Calculated properties

r²SCAN+U gives the (01-12) surface plane of rhodochrosite (MnCO3) (R-3c, No. 167) (top layer a half layer of CO, then O) a height of occupied surface states above the valence-band maximum (VBM) of 0.31 eV, a bulk CBM minus lowest unoccupied surface-state energy of 0.10 eV and a scalar surface stress ½ Tr f (positive if tensile) of 0.9 N/m. r²SCAN gives the BaNiZrS3(130) surface (Cmcm, No. 63) (top layer Ni, then Ba) a surface energy γ of 0.5 J m⁻². r²SCAN with HSE06 band edges predicts that a niobium-for-zirconium substitution (NbZr) in Ba7Zr(BO3)6 (R-3, No. 148) (remark: further charges may be stable) has a number of unpaired electrons (q = +1) of 0.00, a number of unpaired electrons (q = 0) of 1 and a number of unpaired electrons (q = -1) of 2. r²SCAN predicts that Ca2NiNbO6 (P2_1/m, No. 11) has a heat of formation of -2.7 eV/atom. r²SCAN+rVV10 with HSE06 band edges predicts that an arsenic vacancy (VAs) in anorpiment (As2S3) (P-1, No. 2) (site 2i at 0.06 0.14 0.33, in the growth that favours it most) has a formation energy ΔEf with the Fermi level at the center of the bandgap of 0.97 eV. r²SCAN with HSE06 band edges gives a chlorine-for-oxygen substitution (ClO) in YBi(PO4)2 (I-4m2, No. 119) (site 8i at 0.32 0 0.1, in the growth that favours it most) a formation energy at the VBM for charge state +1 of -0.55 eV, a formation energy at the VBM for charge state 0 of 3.76 eV and a formation energy at the VBM for charge state -1 of 7.03 eV. r²SCAN predicts that the Sn(SeO3)2(001) surface (P2_1/c, No. 14) (top layer SeO, then O and O) has a vertical relaxation of surface oxygen (negative towards the centre of the slab) of -0.26 angstrom and a vertical relaxation of surface selenium (negative towards the centre of the slab) of 0.04 angstrom. r²SCAN with HSE06 band edges gives a lithium-for-zinc substitution (LiZn) in Ag2ZnSnS4 (I-42m, No. 121) (in the growth that favours it most) a formation energy at the VBM for charge state +1 of 1.10 eV, a formation energy at the VBM for charge state 0 of 0.81 eV and a formation energy at the VBM for charge state -1 of 0.90 eV. HSE predicts that the pyrochlore Bi2Pt2O7(111) surface (top layer 3 O, then O, from the bulk band edges) has a VBM depth below vacuum of 6.7 eV. r²SCAN+rVV10 predicts that the Cd3ZnTe4(102) surface (I-42m, No. 121) (top layer Te, then Cd3ZnTe2) has a vertical relaxation of surface tellurium (negative towards the centre of the slab) of 0.22 angstrom. r²SCAN predicts that a neutral tellurium vacancy (VTe) in Zr3Te (I-4, No. 82) (Te-rich) has a formation energy E_f of 4.1 eV. HSE gives the CuV3O8(001) surface (P-1, No. 2) (top layer a half layer of Cu, then O, from the bulk band edges) a CBM depth below vacuum of 5.6 eV.